Computed values

Calculations on Hf$_2$CoNiSi$_2$Ge$_2$ (P1) (P1 order with 50% unlike pairs) with hybrid DFT (HSE06) (remark: doubtful: it includes the strain energy of another functional's geometry) yield an energy relative to the Pm ordering with 75% unlike pairs of 1.240 meV per atom. With PET-OMat-S (machine-learned potential), we obtain for ordered Co$_3$Al$_{2.5}$Ga$_{1.5}$ (Pm) (Pm order with 50% unlike pairs) an energy relative to the Pm ordering with 75% unlike pairs of 0.898 meV per atom.